Computed values

Crystal & Space group & System & Functional & Result \\
\hline
Sr3MgC8 & Cm, No. 8 & - & HSE06 & Mg–neighbour distance averaged over the 9 closest atoms 2.721 Å; Sr–neighbour distance averaged over the 9 closest atoms 2.922 Å \\
B6C & R-3m, No. 166 & Ge substitutional on B (GeB) (next to 1 C), 1 in 48 & r2SCAN & electronic DOS in a window of about ±0.4 eV centered on the Fermi energy 0.058 states/eV per atom \\